1. TaTcIrAl(110) surface in F-43m, thickness t = 10.9 Å: PET-OMat-S (machine-learned potential) γ_surf 2.6 J/m2
2. Ni3GeSe4 in Amm2: HSE06 mean density of states in a window of roughly ±0.4 eV centred on EF 0.553 states/eV per atom
3. Al4Zr2C5 in C2/m, Se on the C site (Se_{C}) (next to 6 Zr), 1 of 15 replaced: r²SCAN lattice parameter along the a axis 5.865 Å, cell length b 3.386 Å, lattice parameter c 13.97 Å, ⟨d⟩ from the doped site to its 6 NNs 2.594 Å, atomic volume change ΔΩ/Ω0 3.835 %
4. Bi3GaO6 in P21/c, S substituting for O (site 2 of 3), 1 in 24: r²SCAN (remark: doubtful: it includes the strain energy of another functional's geometry) substitution energy E_sub 1.7 eV
5. BaIrGa2(10-10) surface in P63/mmc, thickness t = 11.1 Å: r²SCAN average nearest-neighbor distance 2.702 Å, z_max − z_min of the slab's atomic positions 9.882 Å, closest atom–atom distance 2.462 Å
6. Ti2WCu(110) surface in P4/mmm, thickness t = 4.5 Å: r²SCAN work function 4.2 eV
7. RbPt2Se3 in R-3m, P on the Se site (P_{Se}), 1 of 12 replaced: r²SCAN substitution energy E_sub 0.8 eV
8. Be2ZnTe3 in Cc, (010) surface, 6.1 Å film: HISS+SOC calculated bandgap 2.3 eV
9. NiAgCu2Al6 in P3m1: HSE06 mean density of states in a window of roughly ±0.4 eV centred on EF 0.219 states/eV per atom
10. Au7Bi in Fm-3m, neutral H at an interstitial site (H_{i}), simulation box of 32 atoms: r²SCAN maximum displacement of a host atom from its unrelaxed position 0.153 Å
11. Sb3Se4 in R-3m, neutral Sb vacancy defect (Vac_{Sb}) (site 1 of 2), simulation box of 49 atoms: r2SCAN+D3(BJ) average outward displacement of the defect's nearest neighbors 0.048 Å, maximum displacement of a host atom from its unrelaxed position 0.159 Å
12. BaCa2ZnSe4 in Cmcm: PBEsol modulus of rigidity (Hill average) 23.51 GPa, polycrystalline Young's modulus (Hill) 60.37 GPa, isotropic Poisson ratio (VRH) 0.284
13. YRh2B2C(100) surface in I4/mmm, thickness t = 5.6 Å: HSE06 (remark: doubtful: it includes the strain energy of another functional's geometry) γ_surf 2.1 J/m2
14. Heusler ZrAu2In in Fm-3m, neutral In vacancy, 32-atom cell, from the pure elements: r2SCAN+SOC (remark: doubtful: it includes the strain energy of another functional's geometry) ΔEf 0.8 eV
15. Pt4B(0001) surface in R-3m, thickness t = 15.8 Å: vdW-DF3-opt2 work function 5.8 eV
16. ordered Mg0.4Cd0.2Zn0.4Te in I-4m2: LDA (remark: doubtful: it includes the strain energy of another functional's geometry) enthalpy of formation -0.5 eV/atom
17. ZnTe in P6422, Nb on the Zn site (Nb_{Zn}), 1 of 12 replaced: r²SCAN lattice parameter along the a axis 4.266 Å, lattice parameter c 9.830 Å, ⟨d⟩ from the doped site to its 4 NNs 2.907 Å, atomic volume change ΔΩ/Ω0 0.165 %
18. Pd9Sn2Pb in P-3m1: PBEsol average volume per atom 16 Å³/atom
19. AlB3N4(11-20) surface in R3m, thickness t = 6.7 Å: HSE12 valence band maximum below the vacuum level 6.4 eV
20. Y2NiGe3 in P6/mmm, Zn on the Ni site (Zn_{Ni}), 1 of 4 replaced: PBEsol mean density of states in a window of roughly ±0.4 eV centred on EF 0.378 states/eV per atom
21. YAgSe2(11-20) surface in P-3m1, thickness t = 16.1 Å: PBEsol valence band maximum below the vacuum level 5.1 eV
22. Mg2NiAg(110) surface in P4/mmm, thickness t = 10.8 Å: mBEEF (remark: doubtful: it includes the strain energy of another functional's geometry) γ_surf 1.1 J/m2
23. Ca3YZr2N6 in C2/m: r²SCAN average volume per atom 14 Å³/atom
24. Zr4Ru in I4/m, neutral Ru vacancy defect (Vac_{Ru}), simulation box of 25 atoms: PBEsol+DMFT largest paramagnetic-state d-shell local moment at long times 0.031 μ_B, largest unscreened (instantaneous) d-shell local moment 1.485 μ_B
25. ordered Ta0.75Nb0.25W in Pmmm, neutral Nb-on-Ta antisite (Nb_{Ta}) (site 1 of 2), simulation box of 32 atoms: PBEsol mean density of states in a window of roughly ±0.4 eV centred on EF 0.724 states/eV per atom
26. FrRbMnF6(110) surface in F-43m, thickness t = 12.5 Å: r2SCAN+rVV10 maximum spin magnetic moment on a single atom 2.564 μ_B
27. Ru3CuAl2 in P-3m1: SevenNet-0 (machine-learned potential) modulus of rigidity (Hill average) 51.73 GPa, polycrystalline Young's modulus (Hill) 142.1 GPa, C11 270.5 GPa, C12 158.8 GPa, C13 138.9 GPa, C33 270.5 GPa
28. CuNb2Se6 in C2/m, sheet, 1 layer: PET-OMat-S (machine-learned potential) (remark: doubtful: it includes the strain energy of another functional's geometry) enthalpy of formation -0.6 eV/atom
29. HfTiVSi2Ge in Pmmn: HSE06 calculated bandgap 0.0 eV
30. cubic SnO2 in Pa-3, Be on the Sn site (Be_{Sn}), 1 of 16 replaced: r²SCAN total spin moment per cell 2 μ_B, maximum spin magnetic moment on a single atom 0.709 μ_B
31. Ca2GaAl2 in C2/m: PET-OMat-S (machine-learned potential) enthalpy of formation -0.3 eV/atom
32. double perovskite Sr2AlTaO6, Pd on the Ta site (Pd_{Ta}), 1 of 4 replaced: HSE06 calculated max. energy gap near EF 3.326 eV, calculated energy of the lowest unoccupied state relative to the highest occupied state 0.000 eV, total spin moment per cell 1 μ_B, maximum spin magnetic moment on a single atom 0.070 μ_B